We ran DFT (PBEsol) on cubic AlAuScLi (space group F-43m) and found that its static permittivity is 24.6.

When tetragonal ZnMgSi₂P₄ (space group I-4) is calculated with DFT (PBEsol) (remark: doubtful), the mean electronic relative permittivity is 9.873, the mean lattice thermal conductivity at 300 K is 16.54 W/(m K), the lattice thermal conductivity across the c axis at 300 K is 16.63 W/(m K), the lattice thermal conductivity along the c axis at 300 K is 16.34 W/(m K), the mean lattice thermal conductivity at 300 K with a single isotope of each element is 17.02 W/(m K) and the long-wavelength refractive index (mean over directions) is 3.142.